hydroxylated monoclinic ZrO2(-111), with 4.5 bridging OH per nm², surface Zr atom (bonded to 6 O, and to N of the adsorbate; 1.8 Å below the adsorbate-free surface's top heavy atom; one of 2 alike) beside reacted benzotriazole (split into C6H4N3 (on Zr) and H (on O)), coverage 0.75 per nm²; r2SCAN ΔSCF on r2SCAN+rVV10 geometries (remark: its lab check passed, but had no case like this; other products may be lower; less sure for a transition metal in a compound); Zr 3d5/2 relative binding energy (substrate line set to zero): 0.01 eV; initial-state Zr 3d5/2 chemical shift referenced to the substrate signal: 0.00 eV; Zr 3d5/2 core-level shift from the substrate line (final-state part only): 0.01 eV